At the r2SCAN ΔSCF level, the Cu–Sn complex (Cu_i–Sn_Si) in diamond cubic Si (charge +1, atom: Cu with 9 Si at 2.43 to 2.78 Å and 1 Sn at 2.77 Å, part of the defect) (remark: such values missed their lab check, which had only other elements; one k-point can split like atoms by about 0.3 eV) shows a Cu 2p core-level binding energy shift relative to interstitial Cu in charge state +1 of -0.08 eV, an initial-state Cu 2p binding-energy shift with respect to the Cu interstitial with charge +1 of -0.11 eV and a final-state screening term in ΔEB(Cu 2p) relative to Cu_i(q = +1) of 0.03 eV.

According to PBEsol ΔSCF on r2SCAN geometries, the vacancy–Cl complex (V_O–Cl_O) in Cu2O (Pn-3m) (charge +1, atom: Cu with 1 Cl at 2.28 Å and 3 Cu at 2.38 to 2.39 Å, 1.2 Å from the defect) (remark: such values missed their lab check, which had only other elements) has a change in copper 2p binding energy from its perfect-crystal value of 0.77 eV.